At the r²SCAN + spin-orbit coupling level, positive charge carriers (holes) in NiSi64 [P-43m] (remark: The undoped crystal's own electrons and holes change the coefficient by 10 μV/K or more up to 10¹⁸ per cm³ at 600 K and up to 10¹⁹ at 900 K, and the second set's often at heavier doping and lower temperature too. Those values, of which some even have their sign reversed, hang on the gap, and on giving electrons and holes the same relaxation time. HSE06 gives these bands a gap of 0.98 eV) shows a Seebeck coefficient at 600 K (doping 1e+18 per cm³) of 463 μV/K, a Seebeck coefficient at 600 K (doping 1e+19 per cm³) of 440 μV/K, a Seebeck coefficient at 600 K (doping 1e+20 per cm³) of 244 μV/K and a Seebeck coefficient at 600 K (doping 1e+21 per cm³) of 48 μV/K. At the r²SCAN + spin-orbit coupling level, conduction-band electrons in Ca6Sn2NF [Fm-3m] (remark: The undoped crystal's own electrons and holes change the coefficient by 10 μV/K or more up to 10¹⁸ per cm³ at 600 K and up to 10¹⁹ at 900 K, and the second set's often at heavier doping and lower temperature too. Those values hang on the gap, and on giving electrons and holes the same relaxation time. r2SCAN usually makes a gap too narrow. HSE06 gives these bands a gap of 0.51 eV) shows a Seebeck coefficient at 600 K (doping 1e+18 per cm³) of -157 μV/K, a Seebeck coefficient at 600 K (doping 1e+19 per cm³) of -246 μV/K and a Seebeck coefficient at 600 K (doping 1e+20 per cm³) of -108 μV/K. At the r²SCAN + spin-orbit coupling level, conduction-band electrons in barium hydride iodide (BaHI) [P4/nmm] shows a Seebeck coefficient at 600 K (doping 1e+18 per cm³) of -496 μV/K, a Seebeck coefficient at 600 K (doping 1e+19 per cm³) of -301 μV/K and a Seebeck coefficient at 600 K (doping 1e+20 per cm³) of -127 μV/K. According to HSE06 + spin-orbit coupling, conduction-band electrons in SrMg5Bi4 [P-3m1] has a Seebeck coefficient at 600 K (doping 1e+18 per cm³) of -88 μV/K, a Seebeck coefficient at 600 K (doping 1e+19 per cm³) of -111 μV/K, a Seebeck coefficient at 600 K (doping 1e+20 per cm³) of -161 μV/K and a Seebeck coefficient at 600 K (doping 1e+21 per cm³) of -36 μV/K.